DFT results

## WS2 with Nb impurities at 10^20.3 cm⁻³, grown at 700 °C under conditions corresponding to 0.7 on a scale from anion-poor (0) to anion-rich (1)
Our DFT code (r2SCAN) results
remark: in holes, at the solubility limit
log10 of the doping limit per cm³: 20.52

## SnSe, doped with 10^17.5 cm⁻³ Na, grown at 520 °C with anion share 1
Our DFT code (r2SCAN) results
remark: in holes, at the solubility limit
log10 of the doping limit per cm³: 20.42

## GaAs with Zn impurities at 10^18.45 cm⁻³, grown at 900 °C under conditions corresponding to 0.4 on a scale from anion-poor (0) to anion-rich (1)
VASP (PBEsol with hybrid band edges) results
remark: in holes, at the solubility limit
log10 of the doping limit per cm³: 19.92

## ZnTe with Li impurities at 10^15.87 cm⁻³, grown at 1000 °C under conditions corresponding to 0.95 on a scale from anion-poor (0) to anion-rich (1)
VASP (PBEsol) results
remark: in holes, at the solubility limit
log10 of the doping limit per cm³: 20.43

## GaSe with Be impurities at 10^16.5 cm⁻³, grown at 900 °C under conditions corresponding to 1 on a scale from anion-poor (0) to anion-rich (1)
VASP (PBEsol with hybrid band edges) results
remark: in holes, at the solubility limit
log10 of the doping limit per cm³: 13.59

## CuAlO2, doped with 10^17.5 cm⁻³ Mg, grown at 890 °C with anion share 0.8 and copper share 1
Our DFT code (r2SCAN) results
remark: in holes, at the solubility limit
log10 of the doping limit per cm³: 20.63

## GaP, doped with 10^17 cm⁻³ Be, grown at 900 °C with anion share 0 and 10^0 bar of hydrogen
VASP (PBEsol with hybrid band edges) results
remark: in holes, at the solubility limit
log10 of the doping limit per cm³: 18.79

## 4H-SiC, doped with 10^20 cm⁻³ Al, grown at 2200 °C with anion share 1 and 10^−1 bar of hydrogen, annealed at 1200 °C
VASP (PBEsol) results
remark: hydrogen from H2 or its compound with the anion, whichever gives it the lower chemical potential; in holes, at the solubility limit
log10 of the doping limit per cm³: 20.70

## SnS with Na impurities at 10^19.5 cm⁻³, grown at 700 °C under conditions corresponding to 1 on a scale from anion-poor (0) to anion-rich (1)
VASP (PBEsol with hybrid band edges) results
remark: in holes, at the solubility limit
log10 of the doping limit per cm³: 20.55

## CdTe with As impurities at 10^17.3 cm⁻³, grown at 420 °C under conditions corresponding to 0.2 on a scale from anion-poor (0) to anion-rich (1)
VASP (PBEsol) results
remark: in holes, at the solubility limit
log10 of the doping limit per cm³: 18.46

## BAs, doped with 10^18.8 cm⁻³ Be, grown at 900 °C with anion share 1
VASP (PBEsol with hybrid band edges) results
remark: in holes, at the solubility limit
log10 of the doping limit per cm³: 19.22

## GaSb, doped with 10^18.6 cm⁻³ Zn and 10^17.55 cm⁻³ Te, grown at 400 °C with anion share 1 and 10^−1 bar of hydrogen, annealed at 400 °C
VASP (PBEsol with hybrid band edges) results
remark: in holes, at the solubility limit
log10 of the doping limit per cm³: 20.21

## GaAs with Zn impurities at 10^19.3 cm⁻³, grown at 900 °C under conditions corresponding to 0.8 on a scale from anion-poor (0) to anion-rich (1)
HSE (33% exact exchange) defect energies in mass action results
remark: in holes, at the solubility limit
log10 of the doping limit per cm³: 20.04

## 4H-SiC, doped with 10^17.75 cm⁻³ Al, grown at 1550 °C with anion share 1
VASP (PBEsol with hybrid band edges) results
remark: in holes, at the solubility limit
log10 of the doping limit per cm³: 16.93

## diamond (C) crystal grown at a temperature of 1700 °C with 10^20.05 boron atoms per cubic centimeter
HSE (25% exact exchange, 33% in cubic BN) defect energies in mass action results
remark: in holes, at the solubility limit
log10 of the doping limit per cm³: 18.43

## GaAs doped to 10^20.7 cm⁻³ with beryllium, grown at 1000 °C in 10^−1 bar of hydrogen with the anion chemical potential a fraction 0.65 of the way from the anion-poor to the anion-rich limit, and subsequently annealed at 550 °C
VASP (PBEsol with hybrid band edges) results
remark: in holes, at the solubility limit
log10 of the doping limit per cm³: 20.35